DFT results

ordered Mg0.5Zn0.5O (space group Pmc21, No. 26), point defect Cl_i, alloy with ordered site occupancies; DD-RSH-CAM (remark: the guest may have taken a host atom's site); d_min(Cl–Zn), q = +1: 2.37 angstrom; d_min(Cl–Zn), q = -1: 2.33 angstrom